Simulation summary

Calculations on the etch step (*O)(*Si)(*SiF)SiF + F(g) → (*O)(*Si)SiF2 + *SiF• (F• breaking the Si-Si dimer bond; O inserted in one of its back bonds) on Si(100)-(2×1), with one F on each dimer atom (1.18 nm² cell) with HSE06-D3(BJ)//r²SCAN+rVV10 (remark: not checked against measurements) yield an energy change from the separated reactants to the product of -4.15 eV.